SiMe2(NMe2)2 adsorbed on bare InP(110), coverage 0.68 per nm², intact by HSE06-D3//r2SCAN+rVV10 (remark: the same calculation in r2SCAN+rVV10 missed its lab check) => adsorption energy E_ads (negative = exothermic) -1.35 eV
AlH2Cl adsorbed on Al/Cu-terminated η2-CuAl(001) (axes b < c < a) by r2SCAN+rVV10//rev-vdW-DF2 (remark: the same calculation in rev-vdW-DF2 missed its lab check) => E_ads (negative if bound) -2.35 eV, formation energy relative to Al(s), HCl(g) and H2(g) -2.45 eV
Al(N(CH3)2)2Cl adsorbed on Al/Cu-terminated θ-CuAl2(101) by optB88-vdW//rev-vdW-DF2 (remark: the same calculation in rev-vdW-DF2 missed its lab check) => E_ads (negative if bound) -2.55 eV, energy of formation from Al(s), CH4(g), NH3(g), HCl(g) and H2(g) -0.68 eV
SiH2Cl2/GaN(0001), H on 3/4 of the outermost Ga atoms, coverage 0.95 per nm², intact by rev-vdW-DF2//r2SCAN+rVV10 (remark: not checked against measurements; the slab has an unscreened polarization field; at best metastable, as a reacted form is lower in r2SCAN+rVV10; a bond of the surface opens) => adsorption energy E_ads (negative = exothermic) -0.63 eV
Ta(NtBu)(NEt2)3 adsorbed on bare GaAs(110), coverage 0.55 per nm², intact by r2SCAN+rVV10 (remark: this method missed its lab check) => adsorption energy E_ads (negative = exothermic) -1.49 eV
CH4/Si(111):F, with each top-layer Si bonded to a single F, coverage 0.87 per nm², intact by RPBE-D3//r2SCAN+rVV10 (remark: not checked against measurements; an idealized termination) => adsorption energy E_ads (negative = exothermic) -0.10 eV
SiMe3(NMe2) adsorbed on fluorinated α-Al2O3(1-102), with 8.2 terminal F and 8.2 bridging F per nm², coverage 0.82 per nm², intact by HSE06-D3//r2SCAN+rVV10 (remark: not checked against measurements; the surface is metastable, as it has a lower form; a bond of the surface opens) => adsorption energy E_ads (negative = exothermic) -2.24 eV
RhCl(CO)2 adsorbed on Si-terminated MnP-type RhSi(011) (axes b < a < c) precovered with 7.6 Cl per nm², 1.58 nm² cell by r2SCAN+rVV10//rev-vdW-DF2 (remark: the same calculation in rev-vdW-DF2 missed its lab check on clean surfaces; the layer rearranges into a higher form than its reference, and a lower one may exist; an adsorbed state may be short-lived) => E_ads (negative if bound) -2.35 eV